Simulation summary

MoRh3Zn2 [P4/mmm] by PBEsol => heat of formation -0.33 eV per atom
AuCd2AlS4 [I-42m] by PBEsol => heat of formation -0.63 eV per atom